Task: estimate the r2SCAN+rVV10 result for one Cd atom on free-standing monolayer 1H-WSe2 with a vacancy of one W and three of its Se neighbours (cut from the upper face) (where it lands from below).
Answer: Bader charge of Cd 0.43 e, local magnetic moment on the Cd atom from Hirshfeld partitioning 0.00 μ_B, total spin magnetic moment 0.0 μ_B, shortest Cd–Se distance d_min 2.68 angstrom and shortest Cd–W distance d_min 2.83 angstrom